Simulation summary

amorphous In-Ga-O with In:Ga = 1:5, O atom (bonded to 3 Ga; 2.98 Å from the defect) at an O vacancy (charge +2; the missing O was bonded to 4 Ga; nearest metals Ga at 2.2 Å, Ga at 2.3 Å, Ga at 3.1 Å, Ga at 3.1 Å and Ga at 3.1 Å) | r²SCAN (remark: such values missed their lab check; a learned potential made the glass; includes a lasting rearrangement of the glass) | ¹⁷O NMR quadrupolar coupling parameter C_Q 6.19 MHz | electric field gradient asymmetry parameter 0.15
rutile SnO2 (P42/mnm), nickel on the tin site (Ni_{Sn}), charge +1, spin 1/2, about C2v symmetry, nucleus: O with 1 Ni at 1.85 Å and 2 Sn at 2.11 Å, 3.78 Å from the atom with the most spin | DD-PBE0 on HSE06 geometries | ¹⁷O isotropic hyperfine coupling constant 4.86 MHz | electron–nuclear dipolar coupling constant T for ¹⁷O (A∥ = A_iso + 2T) 2.80 MHz | atomic spin population (Voronoi partitioning) -0.010 electrons
W (Pm-3n), A15 structure, in shear on (001) along [010], other stresses relaxed | RPBE | true shear stress τ at γ = 21% 19.2 GPa | true shear stress τ at γ = 24.5% 20.8 GPa | true shear stress τ at γ = 28% 21.3 GPa | true shear stress τ at γ = 31.5% 21.2 GPa | true shear stress τ at γ = 35% 21.2 GPa | true shear stress τ at γ = 38.5% 20.9 GPa
SrTiO3–SrZrO3 perovskite superlattice with (110) orientation, 2 and 2 cation planes in turn, stress-free, space group Pc | HSE06 on r2SCAN+rVV10 geometries (remark: not checked against measurements) | theoretical band gap 4.24 eV
reaction SiCl* → Cl* + Si* on Si-terminated tetragonal WSi2(112) precovered with 12.1 O per nm², 1.24 nm² cell | harmonic transition-state theory on RPBE//rev-vdW-DF2 (remark: the surface itself rearranges; the layer rearranges into a higher form than its reference, and a lower one may exist; the barrier may be far too high, as the path may not begin at the reactant's lowest pose; the saddle has no imaginary mode on a rigid slab; may include a further rebuilding of the surface; the products may have a lower form, or attract) | log10 of the reverse rate constant in s⁻¹ at 300 °C, per site at unit coverages 6.3
amorphous In-Zn-O with In:Zn = 1:5, O atom (bonded to 1 In and 3 Zn at 1.93 to 2.23 Å), defect-free, quenched sample 5 | r2SCAN with semicore states (remark: such values missed their lab check; a learned potential made the glass) | ¹⁷O NMR quadrupolar coupling parameter C_Q 1.85 MHz
c-In2O3, zinc on the indium site (Zn_{In}), on the In site with 6 O neighbours at a mean 2.19 Å, net spin 1 μB at charge 0 and 0 μB at charge -1, in a metastable form at charge 0 | HSE06 (remark: the same atoms are lower as another defect; the host also self-traps holes; from an extrapolated curve; such barriers missed their lab check, and real ones can be far lower) | classical hole capture barrier at charge -1 from the configuration coordinate diagram 0.04 eV
CuAu-ordered Ga0.5Al0.5As, niobium on the gallium site (Nb_{Ga}), an ordered alloy | r²SCAN | Q_Bader(Nb), q = +2 1.48 e | Q_Bader(Nb), q = +1 1.38 e | Q_Bader(Nb), q = 0 1.23 e
atomic H adsorbed on Ru/Si-terminated CsCl-type RuSi(110) precovered with 12.3 Si per nm², 0.97 nm² cell | optB88-vdW//rev-vdW-DF2 (remark: the same calculation in rev-vdW-DF2 missed its lab check on clean surfaces) | ΔE_form, H2(g) reference -0.26 eV | change in adsorbate binding energy from the clean surface (positive = weakened, negative = strengthened) -0.07 eV
a-In–Ga–Zn–O with cation ratio In:Ga:Zn = 2:3:1, O atom (neighbours Ga at 1.87 Å (which has 4 O), Zn at 1.89 Å (4 O), In at 2.15 Å (6 O), In at 2.20 Å (6 O); 3.97 Å from the defect) at an O vacancy (charge 0; the missing O was bonded to 1 In and 2 Ga; nearest metals In at 1.3 Å, Ga at 1.8 Å, Ga at 2.4 Å, In at 3.3 Å and Zn at 3.5 Å) | r2SCAN with a full core hole (remark: such values missed their lab check; a learned potential made the glass) | chemical shift of the O K absorption edge onset vs. the same atom with the defect absent 0.50 eV | O K-edge XAS spectral centroid relative to that of the same atom in the absence of the defect 0.01 eV
Zn_Al at the (211) twin boundary in θ-CuAl2, most stable site, one solute atom per 0.74 nm² | r²SCAN | minimum Zn-Cu distance from the solute 2.46 Å | minimum Zn-Al distance from the solute 2.54 Å | net atomic charge of the Zn solute (Bader) -0.47 e | Voronoi polyhedral volume of the Zn solute atom 15.2 Å³
slab of Pca2_1 HfO2(111) in contact on both sides with the (111) surface of short-circuited vanadium electrodes, 6 cation planes thick, bcc V strained to fit the film, abrupt single-domain model, polarization counted from cubic fluorite | r2SCAN+rVV10 (remark: not checked against measurements) | avg. out-of-plane polar cation–anion offset (bulk) 0.17 Å
Si(111), with one Cl on each top Si atom, etch step (*Si)3SiCl + H(g) → (*Si)2SiHCl + *Si• (H• breaking the Si-Si back bond), 1.15 nm² cell | transition-state theory on rev-vdW-DF2//r2SCAN+rVV10 (remark: r2SCAN+rVV10 missed its lab check on barriers; semilocal DFT tends to lower or remove radicals' barriers; the saddle may be that of another motion) | lg(r/s⁻¹) per free surface site at 25 °C, starting from the gas at a pressure of 1 Torr 2.0 | lg(r/s⁻¹) per free surface site at 250 °C, starting from the gas at a pressure of 1 Torr 3.3 | lg(r/s⁻¹) per free surface site at 600 °C, starting from the gas at a pressure of 1 Torr 4.0
4H-SiC, complex of oxygen at an interstitial site and magnesium on the silicon site (O_{i}–Mg_{Si}), 4H polytype, charge -1, spin 1/2, on the quasi-cubic site of Si, about Cs symmetry, nucleus: Si with 4 C at 1.81 to 1.88 Å, 1.81 Å from the atom with the most spin, mean of 2 alike | r2SCAN on HSE06 geometries (remark: the isotropic part lacks core polarization) | isotropic ²⁹Si hyperfine parameter A_iso 33.2 MHz | ²⁹Si dipolar hyperfine coupling T (A∥ = a_iso + 2T) 0.92 MHz
amorphous Ga-Zn-O with Ga:Zn = 1:5, O atom (neighbours Zn at 1.86 Å (which has 3 O), Zn at 1.99 Å (4 O), Zn at 2.05 Å (4 O), Zn at 2.08 Å (5 O); 4.0 Å from the defect) at interstitial H (charge -1; as H on metal; nearest metals Zn at 1.6 Å, Zn at 1.7 Å, Zn at 3.1 Å, Zn at 3.5 Å and Ga at 3.5 Å) | HSE06 on r2SCAN geometries (remark: such values missed their lab check; a learned potential made the glass; usually not the lowest form at this charge; includes a lasting rearrangement of the glass) | ¹⁷O NMR quadrupolar coupling parameter C_Q -2.88 MHz | electric field gradient asymmetry parameter 0.67
hydroxylated monoclinic ZrO2 (-111) facet with 4.5 μ-OH groups per nm², surface Zr atom (bonded to 7 O; 1.6 Å below the adsorbate-free surface's top heavy atom) beside intact adsorbed acetone, coverage 0.75 per nm² | HSE06 ΔSCF on r2SCAN+rVV10 geometries (remark: its lab check passed, but had no case like this; a bond of the surface opens; less sure for a transition metal in a compound) | ΔBE(Zr 3d5/2) vs. the substrate peak -0.26 eV